Simulation summary

ScZn2Ga2 [I4/mmm], (100) surface, 5.9 Å film; r²SCAN+rVV10 (remark: doubtful); N(E) within ~0.2 eV of EF 0.785 states/eV per atom